Computed values

transition-state theory on ωB97M-V//r²SCAN+rVV10 gives the reaction O-H* + HfCpCl3 → O-Hf(C5H5)Cl2* + HCl (HfCpCl3 = trichloro(cyclopentadienyl)hafnium) at a full inhibitor layer of (dimethylamino)trimethylsilane (bound by SiMe3(NMe2) + H* → SiC3H9* + C2H7N; 2.8 per nm²), less one molecule per cell, on a-SiO2 (4.1 OH/nm²) (1.45 nm² surface unit cell, gas-phase pressure of 10 Pa) (remark: not checked against measurements; one patch of a glass that a learned potential made; the slab has a lower form; with estimated vibrations) a Arrhenius activation energy of the reaction from the adsorbed state (250 °C) of 0.67 eV, a log10 of the rate constant of the reaction from the adsorbed state in s⁻¹ (250 °C) of 5.5, a log10 of the reverse rate constant in s⁻¹ (250 °C) of 9.6 and a log10 of the reaction probability per collision (250 °C) of -5.2.
r²SCAN predicts that a F interstitial (F_{i}) in m-HfO2 (charge -1, C1 symmetry, atom: the defect's F, with 3 Hf and 6 O as neighbours) has a single-atom (Einstein) wavenumber (stiffest axis, with all other atoms held) of 475 cm-1, a single-atom (Einstein) wavenumber (middle axis, with all other atoms held) of 399 cm-1 and a single-atom (Einstein) wavenumber (softest axis, with all other atoms held) of 242 cm-1.
r²SCAN predicts that an O atom (bonded to 1 In and 2 Ga at 1.84 to 2.21 Å) in amorphous InGaZnO4 generated with a cooling rate of 270 K/ps (quenched structure 3, no defects) (remark: such values missed their lab check; a learned potential made the glass) has a quadrupole coupling C_Q of ¹⁷O of 6.70 MHz and a field-gradient asymmetry η of 0.32.
r²SCAN+rVV10//rev-vdW-DF2 predicts that SiOC(CH3)(CHC(CH3)(O))(a) fragmentation to acac(a) + Si(a) on (0001)-oriented ruthenium (acac: acetylacetonate) (remark: the same calculation in rev-vdW-DF2 missed its lab check) has an activation barrier from the adsorbed reactant of 0.56 eV.